[PBE+U] GaZn2EuGe (P4/nmm): largest local spin magnetic moment μ_spin = 6.720 μB
[DFT (PBEsol)] SnInCuO4 (Pmc2_1), at 10 GPa: mean atomic volume = 11.1 A^3/atom
[DFT (PBEsol)] Sn3Sc2Lu2 (P-6m2), at 6 GPa (remark: doubtful): N(E) within ~0.2 eV of E_F = 0.582 states/eV per atom
[DFT (r2SCAN)] ordered Mg0.25Hg0.75S (Pm): lattice parameter a = 6.766 Å, unit-cell edge length b = 4.161 Å, lattice constant c = 7.163 Å, density = 6.211 g/cm³, mean nearest-neighbour (NN) spacing = 2.510 Å, angle between the a and c axes of the conventional cell = 90.04 deg
[DFT (PBE)] BaGeO2S (P4/mmm), on the lattice of BaTiO2S (remark: doubtful): N(E) within ~0.2 eV of E_F = 0.241 states/eV per atom
[DFT (PBE)] AlGaInP3 (P3m1), +2% biaxial strain in the (10-10) plane: mean atomic volume = 23.4 A^3/atom
[PET-MAD-S 1.6+D3(BJ) (machine-learned potential)] MgGeN2 (P3m1), +6.75% shear strain between [1-100] and [0001]: lowest optical-branch frequency at the BZ center (negative for an imaginary mode) = 164.5 cm-1
[PET-OMat-S (machine-learned potential)] P2MoO8 (Pnnm): G_VRH = 36.68 GPa, E_VRH = 97.07 GPa, Voigt-Reuss-Hill Poisson ratio ν_VRH = 0.323, longitudinal sound speed in the polycrystalline material = 6.729 km/s, aggregate shear-wave velocity V_S = 3.440 km/s, Debye temperature from elastic wave velocities = 476.9 K
[r2SCAN+rVV10] ordered Ta0.5Nb0.5C (P-6), +3% biaxial strain in the (0001) plane: N(E) within ~0.4 eV of E_F = 0.502 states/eV per atom
[RPBE] AlRuBi2O6 (R-3) (remark: doubtful: it includes the strain energy of another functional's geometry): E_form = -1.24 eV/atom
[DFT (r2SCAN)] AgNi3N (Pm-3m): calculated band gap E_g = 0.00 eV
[DFT (LDA)] Ni2In-type NiFeGe, +1.6% biaxial strain in the (11-20) plane (remark: doubtful): mean atomic volume = 11.4 A^3/atom
[GLLB-SC] wurtzite MgTe (P63mc), started as wurtzite: calculated band gap E_g = 4.57 eV; vs experiment: band gap = 3.49 eV (β, wurtzite, direct)
[DFT (r2SCAN)] ScCsPBr (R3m): E_form = -1.47 eV/atom
[HSE06@PBE] Al3LuO6 (R3), +2.25% biaxial strain in the (11-20) plane: calculated minimum vertical band gap = 6.573 eV
[DFT (LDA)] Pb3Y5 (P6_3/mcm), +1% biaxial strain in the (10-10) plane: N(E) within ~0.4 eV of E_F = 0.692 states/eV per atom
[DFT (PBEsol)] KBeSb (P63mc): m_h* (harmonic average over directions) = 0.312 mₑ
[PET-MAD-S 1.6+D3(BJ) (machine-learned potential)] cubic perovskite SnCsCl3: G_VRH = 10.44 GPa, E_VRH = 27.57 GPa, stiffness matrix element C11 = 55.44 GPa, stiffness matrix element C12 = 10.62 GPa, stiffness matrix element C44 = 5.91 GPa, Voigt-Reuss-Hill Poisson ratio ν_VRH = 0.320
[DFT (PBEsol)] ordered In0.5Ga0.5AlO3 (P-3m1): lowest optical-branch frequency at the BZ center (negative for an imaginary mode) = 105.7 cm-1
[DFT (PBEsol)] TiLi2O3 (Immm), +2.25% shear strain between [001] and [100]: calculated band gap E_g = 2.10 eV
[PET-OMat-S (machine-learned potential)] BaCrO2 (P4/mmm): mean atomic volume = 16.4 A^3/atom
[DFT (r2SCAN)] ordered Hf0.25Zr0.5Ti0.25N (P2/m), +1.2% biaxial strain in the (001) plane: distance from N to its farthest first-shell neighbor = 2.299 Å, relative change in the (001) interplanar spacing = -1.004 %
[vdW-DF-cx] As, sheet: mean in-plane stiffness (2D Young's modulus) = 38.88 N/m
[GW (G0W0 from PBE)] SrHF (F-43m), -1.5% biaxial strain in the (001) plane: calculated band gap E_g = 7.36 eV
[DFT (r2SCAN)] Sn4Ni3Au (Pmma), on the lattice of AuCu3Sn4: N(E) within ~0.4 eV of E_F = 0.507 states/eV per atom
[DFT (PBEsol)] Ba2ZrPbO6 (P4/mmm), +2% uniaxial strain along [001]: lattice parameter a = 4.214 Å, lattice constant c = 8.588 Å, density = 7.284 g/cm³, mean nearest-neighbour (NN) spacing = 2.277 Å, shortest Zr–X distance (X in the first shell) = 2.090 Å, distance from Zr to its farthest first-shell neighbor = 2.107 Å
[DFT (PBEsol)] Pt2PdSi3 (P4mm) (remark: doubtful: it includes the strain energy of another functional's geometry): E_form = -0.63 eV/atom
[DFT (PBEsol)] GeTiO4 (Cmmm): E_form = -2.46 eV/atom
[LAK] Bi2FeAlO6 (R3) (remark: not the ground state; doubtful: it includes the strain energy of another functional's geometry): E_form = -1.94 eV/atom
[DFT (PBE)] Rb3Cl2Br (P-6m2): calculated band gap E_g = 4.23 eV
[DFT (r2SCAN)] PbBi2Se4, sheet, +3% uniaxial strain in its plane, at right angles to a shortest lattice vector, other dimensions held: ionization potential (IP) = 6.21 eV
[r2SCAN+SOC] Zn3Ag3Si2 (Pmm2): N(E) within ~0.2 eV of E_F = 0.294 states/eV per atom